formula; case; method; remark; quadrupole coupling eQVzz/h of ⁶⁹Ga [MHz]; net spin on the atom (in its Voronoi cell) [electrons]
GaN (gallium mononitride); pair made of the H interstitial and a Ga vacancy, charge +1, spin 3/2, about Cs symmetry, nucleus: Ga with 4 N at 1.93 to 1.95 Å, 1.94 Å from the atom with the most spin; r²SCAN on HSE06 geometries; "a state with opposed spins is lower; the ground state is unsure"; 12.2; -0.007